Ba4Zn3F14 in P-62m by r2SCAN (remark: signs depend on the cell's orientation) -> piezoelectric strain coefficient (d11) -5.7 pC/N
ScP3O9 in Cc by r2SCAN (remark: signs depend on the cell's orientation) -> piezoelectric strain coefficient (d11) 0.5 pC/N, piezoelectric strain coefficient (d12) 1.5 pC/N, piezoelectric strain coefficient (d13) 0.7 pC/N, piezoelectric strain coefficient (d15) 0.7 pC/N, piezoelectric strain coefficient (d24) -2.3 pC/N, piezoelectric strain coefficient (d26) -0.5 pC/N
Lu(CH3ON)2(HCO2)3 in C2 by r2SCAN (remark: signs depend on the cell's orientation) -> piezoelectric strain coefficient (d14) 3.9 pC/N, piezoelectric strain coefficient (d16) 1.1 pC/N, piezoelectric strain coefficient (d21) -0.5 pC/N, piezoelectric strain coefficient (d22) 6.2 pC/N, piezoelectric strain coefficient (d23) -1.2 pC/N, piezoelectric strain coefficient (d25) 8.9 pC/N
Zn2Si2AsP3 in C2 by r2SCAN (remark: signs depend on the cell's orientation) -> piezoelectric strain coefficient (d34) 0.5 pC/N, piezoelectric strain coefficient (d36) 0.1 pC/N
Li2In2SiS6 in Cc by r2SCAN (remark: signs depend on the cell's orientation) -> piezoelectric strain coefficient (d11) 4.6 pC/N, piezoelectric strain coefficient (d12) -2.7 pC/N, piezoelectric strain coefficient (d13) -1.3 pC/N, piezoelectric strain coefficient (d15) 4.8 pC/N, piezoelectric strain coefficient (d24) 8.5 pC/N, piezoelectric strain coefficient (d26) -7.4 pC/N
Zn3In2Te6 in R3 by r2SCAN+rVV10 and r2SCAN (remark: signs depend on the cell's orientation) -> piezoelectric strain coefficient (d11) 2.8 pC/N, piezoelectric strain coefficient (d14) 1.0 pC/N, piezoelectric strain coefficient (d15) -5.6 pC/N, piezoelectric strain coefficient (d22) 0.1 pC/N, piezoelectric strain coefficient (d31) -0.6 pC/N, piezoelectric strain coefficient (d33) 0.5 pC/N
Mg2ZnSeS2 in Cmc21 by r2SCAN (remark: signs depend on the cell's orientation) -> piezoelectric strain coefficient (d15) -9.0 pC/N, piezoelectric strain coefficient (d24) -7.7 pC/N, piezoelectric strain coefficient (d31) -3.0 pC/N, piezoelectric strain coefficient (d32) -3.1 pC/N, piezoelectric strain coefficient (d33) 6.1 pC/N
TaMnIrAl in F-43m by r2SCAN (remark: signs depend on the cell's orientation) -> piezoelectric strain coefficient (d14) -7.9 pC/N
Zn2SnSiAs4 in I-4 by r2SCAN (remark: signs depend on the cell's orientation) -> piezoelectric strain coefficient (d14) 1.0 pC/N, piezoelectric strain coefficient (d15) -0.3 pC/N, piezoelectric strain coefficient (d31) -0.6 pC/N, piezoelectric strain coefficient (d36) 2.1 pC/N
AgIn5Te4Se4 in P-42m by r2SCAN+rVV10 and r2SCAN (remark: signs depend on the cell's orientation) -> piezoelectric strain coefficient (d14) 9.5 pC/N, piezoelectric strain coefficient (d36) 7.3 pC/N
chalcopyrite CuBSe2 by r2SCAN (remark: signs depend on the cell's orientation) -> piezoelectric strain coefficient (d14) -0.5 pC/N, piezoelectric strain coefficient (d36) -3.3 pC/N
La3CuSnSe7 in P63 by r2SCAN+rVV10 and r2SCAN (remark: signs depend on the cell's orientation) -> piezoelectric strain coefficient (d14) -0.6 pC/N, piezoelectric strain coefficient (d15) -5.6 pC/N, piezoelectric strain coefficient (d31) -13.8 pC/N, piezoelectric strain coefficient (d33) 31.4 pC/N
15R-SiC by r2SCAN (remark: signs depend on the cell's orientation) -> piezoelectric strain coefficient (d15) 0.1 pC/N, piezoelectric strain coefficient (d22) 0.0 pC/N, piezoelectric strain coefficient (d31) 0.0 pC/N, piezoelectric strain coefficient (d33) 0.1 pC/N
SrAg2SiSeS3 in P1 by r2SCAN (remark: signs depend on the cell's orientation) -> piezoelectric strain coefficient (d21) 4.1 pC/N, piezoelectric strain coefficient (d22) -1.0 pC/N, piezoelectric strain coefficient (d23) -4.0 pC/N, piezoelectric strain coefficient (d24) -9.3 pC/N, piezoelectric strain coefficient (d25) 7.9 pC/N, piezoelectric strain coefficient (d26) -1.7 pC/N
MgAlON in Pca21 by r2SCAN (remark: signs depend on the cell's orientation) -> piezoelectric strain coefficient (d15) 4.5 pC/N, piezoelectric strain coefficient (d24) 5.7 pC/N, piezoelectric strain coefficient (d31) 3.8 pC/N, piezoelectric strain coefficient (d32) 4.1 pC/N, piezoelectric strain coefficient (d33) -8.9 pC/N
Te2O5 in P21 by r2SCAN (remark: signs depend on the cell's orientation) -> piezoelectric strain coefficient (d34) 31.2 pC/N, piezoelectric strain coefficient (d36) 2.9 pC/N
BiO(IO3) in Pca21 by r2SCAN+rVV10 and r2SCAN (remark: signs depend on the cell's orientation) -> piezoelectric strain coefficient (d15) 33.2 pC/N, piezoelectric strain coefficient (d24) 1.5 pC/N, piezoelectric strain coefficient (d31) 6.6 pC/N, piezoelectric strain coefficient (d32) -2.5 pC/N, piezoelectric strain coefficient (d33) 19.1 pC/N
TaMoO4 in I41md by r2SCAN+U and HSE06 (remark: signs depend on the cell's orientation) -> piezoelectric strain coefficient (d15) 7.5 pC/N, piezoelectric strain coefficient (d31) 4.5 pC/N, piezoelectric strain coefficient (d33) -14.8 pC/N
TeSe2 in P21 by r2SCAN+rVV10 and r2SCAN (remark: signs depend on the cell's orientation) -> piezoelectric strain coefficient (d34) -36.5 pC/N, piezoelectric strain coefficient (d36) 18.0 pC/N
BaAu2SnSe3S in P1 by r2SCAN+rVV10 and r2SCAN (remark: signs depend on the cell's orientation) -> piezoelectric strain coefficient (d11) -4.6 pC/N, piezoelectric strain coefficient (d12) -5.1 pC/N, piezoelectric strain coefficient (d13) 7.6 pC/N, piezoelectric strain coefficient (d14) -0.5 pC/N, piezoelectric strain coefficient (d15) -3.8 pC/N, piezoelectric strain coefficient (d16) -13.2 pC/N
ZrPtSn in F-43m by r2SCAN (remark: signs depend on the cell's orientation) -> piezoelectric strain coefficient (d14) -0.2 pC/N
CaTi(SO4)3 in R3c by r2SCAN (remark: signs depend on the cell's orientation) -> piezoelectric strain coefficient (d15) -0.1 pC/N, piezoelectric strain coefficient (d22) 3.1 pC/N, piezoelectric strain coefficient (d31) -0.9 pC/N, piezoelectric strain coefficient (d33) 4.5 pC/N
AuGeP in C2 by r2SCAN (remark: signs depend on the cell's orientation) -> piezoelectric strain coefficient (d14) -0.5 pC/N, piezoelectric strain coefficient (d16) 3.5 pC/N, piezoelectric strain coefficient (d21) 0.1 pC/N, piezoelectric strain coefficient (d22) -0.8 pC/N, piezoelectric strain coefficient (d23) 0.9 pC/N, piezoelectric strain coefficient (d25) -1.0 pC/N
CoTi3Sn2(PO4)6 in P1 by r2SCAN+U and HSE06 (remark: signs depend on the cell's orientation) -> piezoelectric strain coefficient (d31) -2.7 pC/N, piezoelectric strain coefficient (d32) -1.8 pC/N, piezoelectric strain coefficient (d33) -4.1 pC/N, piezoelectric strain coefficient (d34) -0.5 pC/N, piezoelectric strain coefficient (d35) 1.1 pC/N, piezoelectric strain coefficient (d36) 0.0 pC/N
SnGeO4 in I41md by r2SCAN (remark: signs depend on the cell's orientation) -> piezoelectric strain coefficient (d15) 1.1 pC/N, piezoelectric strain coefficient (d31) 0.4 pC/N, piezoelectric strain coefficient (d33) -0.4 pC/N
Sr4BiSbO in I4mm by r2SCAN+rVV10 and r2SCAN (remark: signs depend on the cell's orientation) -> piezoelectric strain coefficient (d15) 0.4 pC/N, piezoelectric strain coefficient (d31) -5.6 pC/N, piezoelectric strain coefficient (d33) 24.1 pC/N
Hf2TiNi4Sb4 in I-42m by r2SCAN (remark: signs depend on the cell's orientation) -> piezoelectric strain coefficient (d14) -2.0 pC/N, piezoelectric strain coefficient (d36) -1.0 pC/N
Zn3Se2S in Cc by r2SCAN (remark: signs depend on the cell's orientation) -> piezoelectric strain coefficient (d11) 0.4 pC/N, piezoelectric strain coefficient (d12) -0.4 pC/N, piezoelectric strain coefficient (d13) 0.0 pC/N, piezoelectric strain coefficient (d15) 0.4 pC/N, piezoelectric strain coefficient (d24) 0.7 pC/N, piezoelectric strain coefficient (d26) -0.7 pC/N
W6PCl17 in C2 by r2SCAN+U+rVV10 and PBEsol+U (remark: signs depend on the cell's orientation) -> piezoelectric strain coefficient (d34) 6.5 pC/N, piezoelectric strain coefficient (d36) 3.1 pC/N
MgIn2SnAs4 in I-42m by r2SCAN+rVV10 and r2SCAN (remark: signs depend on the cell's orientation) -> piezoelectric strain coefficient (d14) 0.3 pC/N, piezoelectric strain coefficient (d36) 0.1 pC/N
KSrAsO4·8H2O in I41md by r2SCAN (remark: signs depend on the cell's orientation) -> piezoelectric strain coefficient (d15) 0.1 pC/N, piezoelectric strain coefficient (d31) -0.3 pC/N, piezoelectric strain coefficient (d33) -0.8 pC/N
BaTaVO6 in P3 by r2SCAN (remark: signs depend on the cell's orientation) -> piezoelectric strain coefficient (d11) -4.0 pC/N, piezoelectric strain coefficient (d14) -9.5 pC/N, piezoelectric strain coefficient (d15) 9.1 pC/N, piezoelectric strain coefficient (d22) 5.0 pC/N, piezoelectric strain coefficient (d31) 0.6 pC/N, piezoelectric strain coefficient (d33) 2.9 pC/N